formula	symmetry	theory	result
orthorhombic RhLaGe2	Cmcm, No. 63	r²SCAN	NN Rh–Ge separation 2.41 Å; NN La–Ge separation 3.27 Å
orthorhombic V6BaO11	Cmcm, No. 63	r2SCAN+U	NN V–O separation 1.84 Å; NN Ba–O separation 2.81 Å